DFT (PBE) run on argutite (germanium oxide), (100) face, slab thickness = 11.1 Å finished: ionization potential = 8.15 eV
HSE06@PBE run on ZnCdCl4 (C2/m), nanosheet, 1-layer finished: ionization potential = 8.88 eV
DFT (PBE) run on HfSiTe4 (Cmc21), (110) surface, 3.8 Å film finished: ionization potential = 5.08 eV
DFT (PBEsol) run on (110) HfSi2C3 surface (Cmc2_1), slab thickness = 9.9 Å finished: ionization potential = 3.66 eV
DFT (PBE) run on (010) AlGaInAs3 surface (Cm), slab thickness = 8.3 Å finished: ionization potential = 5.08 eV
DFT (PBEsol) run on Pb2TeS (P4/mmm), (110) surface, 6.3 Å film finished: ionization potential = 4.39 eV
DFT (PBEsol) run on antimony(III) selenide (Sb2Se3), neutral selenium vacancy (V_Se) (3-fold site) in a sheet, 35 atoms/cell finished: ionization potential = 4.98 eV
DFT (PBEsol) run on Si2N2O (Cmc21), (010) surface, 11.1 Å film finished: ionization potential = 6.63 eV
PBE+D3(BJ) run on (11-20) CdMgSe2 surface (R3m), slab thickness = 10.8 Å finished: ionization potential = 5.92 eV
optB86b-vdW run on HfZrS4 (C2/m), sheet, 2 layers finished: ionization potential = 6.47 eV
DFT (PBEsol) run on α-cristobalite-like CO2 (P41212), (001) surface, 5.6 Å film finished: ionization potential = 9.02 eV
HSEsol run on (110) PtTiSi surface (F-43m), slab thickness = 10.4 Å (remark: doubtful: the step to a band edge, which was taken from another method's bands, may not hold here) finished: ionization potential = 4.49 eV
DFT (PBE) run on zinc silicon nitride (ZnSiN2) (P3m1), (11-20) face, slab thickness = 7.6 Å finished: ionization potential = 5.16 eV
r2SCAN meta-GGA run on (001) β-TaNO surface, slab thickness = 5.1 Å finished: ionization potential = 7.14 eV
DFT-LDA run on (100) ferroelectric orthorhombic hafnium dioxide surface, slab thickness = 5.3 Å finished: ionization potential = 7.63 eV
PBE+D3 run on (100) AlIn2As2Sb surface (Imm2), slab thickness = 6.5 Å finished: ionization potential = 4.86 eV
DFT-LDA run on Bi3AsSe6 (Cm), nanosheet, 1-layer (remark: doubtful) finished: ionization potential = 5.71 eV
DFT (PBEsol) run on (11-20) wurtzite indium(III) phosphide surface, slab thickness = 6.2 Å finished: ionization potential = 5.51 eV [expt.: InP (F-43m): ionisation energy 5.85 eV]
DFT (PBE) run on GeSiO4 (C2221), (110) surface, 10.2 Å film finished: ionization potential = 8.34 eV
PBEsol+D3(BJ) run on AlInS3 (Cm), nanosheet, 2 layers thick (remark: doubtful) finished: ionization potential = 6.49 eV
DFT (PBEsol) run on (110) zinc-blende gallium(III) arsenide surface, slab thickness = 6.0 Å finished: ionization potential = 5.03 eV [expt.: ionisation energy 5.5 eV (zinc blende, single crystal, (110) face, cleaved in UHV)]
DFT (PBE) run on (11-20) hexagonal indium(III) nitride surface, slab thickness = 7.2 Å finished: ionization potential = 5.35 eV
HSE06@PBE run on (111) cubic strontium fluoride surface (Fm-3m), slab thickness = 16.9 Å finished: ionization potential = 9.49 eV [expt.: SrF2 (Fm-3m): ionisation energy 10.96 eV (printed as work function, counted from valence band top)]
DFT (PBEsol) run on cesium hexachlorostannate(IV) (Cs2SnCl6) (Fm-3m), (111) face, slab thickness = 11.5 Å finished: ionization potential = 6.82 eV